{"formula": "(0001) Li3Ga2 surface", "sg": "R-3m", "case": "film thickness 9.2 Å", "xc": "r2SCAN+D3(BJ)", "work function [eV]": 4.29}